Computed values

CsBaClI2 in Pmmm
functional: DFT (PBEsol)
electron effective mass: 0.44 m_0

Sn3Ge4Se4Te3 in R3m
functional: DFT (PBE)
remark: doubtful: the gap is so narrow that the bands may be inverted
electron effective mass: 0.11 m_0

YInN2 in R-3m
functional: DFT (PBE)
electron effective mass: 0.18 m_0

ordered Zn1.5Cd0.5SnO4 in Pm
functional: DFT (PBEsol)
electron effective mass: 0.16 m_0

ordered Sc0.5In0.5N in R-3m
functional: DFT-LDA
electron effective mass: 0.70 m_0

YScAlN3 in P3m1, +1.6% uniaxial deformation along [1-100], cell otherwise fixed
functional: DFT (PBE)
remark: doubtful
electron effective mass: 0.29 m_0

sodium hydroxide in Pbcm, under biaxial strain of +1.5% in the (010) plane, other dimensions fixed
functional: DFT-LDA
remark: doubtful: it relaxed to a cell whose proportions differ from the given one's by over 8%
electron effective mass: 0.42 m_0

cubic potassium calcium fluoride
functional: r²SCAN+D4
electron effective mass: 0.56 m_0

ordered Sb2Se1.5Te1.5, 2D form, ε_biax = +1.5% in plane
functional: LAK
electron effective mass: 0.14 m_0

Sc2In3AlN6 in Amm2
functional: r2SCAN meta-GGA
electron effective mass: 0.20 m_0

ScGaO3 in R32
functional: DFT (PBE)
electron effective mass: 0.42 m_0

clinopyroxene magnesium metagermanate in C2/c, ε_[001] = +1.2%, uniaxial
functional: DFT (PBE)
electron effective mass: 0.36 m_0

Al3P2As in P3m1
functional: revPBE+D3(BJ)
electron effective mass: 0.32 m_0

BaSrZr2O6 in Pmm2, -0.75% biaxial strain in the (001) plane
functional: DFT (PBE)
electron effective mass: 0.62 m_0

In2AlN3 in P-3m1, -1.2% uniaxial strain along [11-20]
functional: DFT (PBEsol)
electron effective mass: 0.14 m_0

LuScTa2O8 in P2
functional: DFT (PBEsol)
electron effective mass: 1.60 m_0

InB7N8 in Cmm2, at 2 GPa
functional: DFT-LDA
electron effective mass: 0.80 m_0

ordered Zr0.5Ti0.5SnS4 in C2/m
functional: r2SCAN meta-GGA
electron effective mass: 0.27 m_0

8H-SiC in P63mc, +3% biaxial strain in the (10-10) plane
functional: GFN1-xTB (tight binding)
electron effective mass: 0.56 m_0
measured: unstrained SiC (phase not stated): electron mass 0.6 m_e

ordered Ge0.25Si0.75 in Cm, ε_[001] = -2%, uniaxial
functional: RPBE
electron effective mass: 0.27 m_0

Ge4SSe3 in Pm, -0.5% uniaxial strain along [001]
functional: GLLB-SC
electron effective mass: 0.26 m_0

wolframite-type magnesium tungstate, biaxial ε∥ = +1.6%, (100) plane
functional: r2SCAN meta-GGA
electron effective mass: 2.33 m_0

Cs2Cd2Cl3I3 in P-4m2
functional: DFT (PBE)
electron effective mass: 0.15 m_0

ordered W0.25Mo0.75O3 in Pm, biaxial ε∥ = +3%, (001) plane
functional: rev-vdW-DF2
electron effective mass: 1.36 m_0

yttrium orthoaluminate in I4/mcm
functional: DFT (PBE)
electron effective mass: 0.66 m_0

CdH2O2, 2D form
functional: MS2
electron effective mass: 0.44 m_0

ordered GaTeCl0.5I0.5, 2D form, ε_biax = +0.75% in plane
functional: DFT (PBEsol)
remark: doubtful: the k-points may have missed a band edge, or a crossing of bands
electron effective mass: 0.32 m_0

InP in R-3m
functional: DFT-LDA
remark: doubtful: the gap is so narrow that the bands may be inverted
electron effective mass: 0.03 m_0
measured: InP (phase not stated): electron mass 0.077 m_e (single crystal, 77 K, n-type, band-edge mass extrapolated to zero field, infrared cyclotron resonance)

ordered Ge0.5Si0.5O2 in Cmmm
functional: PBEsol+U
electron effective mass: 0.33 m_0

GeSn2N4 in P2_1/m
functional: AM05
electron effective mass: 0.11 m_0

InGaAlP3 in Cm, under biaxial strain of +1.5% in the (100) plane, other dimensions fixed
functional: DFT (PBE)
electron effective mass: 0.11 m_0

vacancy-ordered double perovskite Rb2TeCl6 in Fm-3m, -1.2% biaxial strain in the (001) plane
functional: AM05
electron effective mass: 0.63 m_0